Density: calculated and measured

gurimite (Ba3V2O8). Calculations give 5.151 g/cm³ with hybrid DFT (HSE06), 5.16 g/cm³ with DFT (r2SCAN) and 5.03 g/cm³ with DFT (PBE). Experiment gives 5.14 g/cm³ and 5.2 g/cm³ (Sr3(PO4)2 type, single crystal, X-ray density, X-ray diffraction).

BaSO4 (Pnma). Calculations give 4.53 g/cm³ with DFT (PBEsol), 4.45 g/cm³ with DFT (r2SCAN) and 4.39 g/cm³ with hybrid DFT (HSE06). Measurements give 4.5 g/cm³ (rhombic), 4.48 g/cm³ (298 K) and 4.473 g/cm³ (barite, single crystal, 298 K).

Ca3AlN3 (P21/c). Calculations give 3.09 g/cm³ with DFT (r2SCAN) and 3.11 g/cm³ with r²SCAN+rVV10. Measurements give 2.993 g/cm³ (monoclinic, single crystal, calculated from X-ray cell).

svabite (Ca5(AsO4)3F). Calculations give 3.72 g/cm³ with DFT (r2SCAN). Measurements give 3.708 g/cm³ (svabite, calculated from X-ray cell), 3.695 g/cm³ (svabite) and 3.52 g/cm³ (svabite, natural mineral, specific gravity).

orthorhombic SrCuO2. Calculations give 5.37 g/cm³ with r²SCANh, 5.34 g/cm³ with DFT (r2SCAN) and 5.155 g/cm³ with DFT (PBE). In the lab it is 5.32 g/cm³ (single crystal, X-ray density).

CoSeO3·2H2O (P21/c). Calculations give 3.44 g/cm³ with r²SCAN+U. Experiment gives 3.41 g/cm³ (powder).

orthorhombic WF6. Calculations give 5.23 g/cm³ with r²SCAN+rVV10. In the lab it is 4.56 g/cm³ (orthorhombic).

defect chalcopyrite HgAl2Te4. Calculations give 5.52 g/cm³ with hybrid DFT (HSE06), 5.39 g/cm³ with DFT (PBE) and 5.728 g/cm³ with DFT (PBEsol). In the lab it is 5.7 g/cm³ and 5.81 g/cm³ (defect chalcopyrite (uncertain)).

K2OsO2Cl4 (I4/mmm). Calculations give 3.19 g/cm³ with DFT (PBE), 3.44 g/cm³ with DFT (r2SCAN) and 3.63 g/cm³ with r²SCAN+rVV10. Experiment gives 3.42 g/cm³.

CaSc2O4 (Pnma). Calculations give 3.92 g/cm³ with hybrid DFT (HSE06), 3.92 g/cm³ with DFT (r2SCAN) and 3.95 g/cm³ with SCAN. Experiment gives 3.89 g/cm³.

rock-salt LaP (Fm-3m). Calculations give 5.281 g/cm³ with DFT (PBEsol), 5.097 g/cm³ with DFT (PBE) and 5.04 g/cm³ with DFT (r2SCAN). Measurements give 5.22 g/cm³ and 5.157 g/cm³ (X-ray).

Ca5Si2O8(SO4) (Pnma). Calculations give 2.99 g/cm³ with DFT (r2SCAN). In the lab it is 2.95 g/cm³ (silicocarnotite type, single crystal, measured density).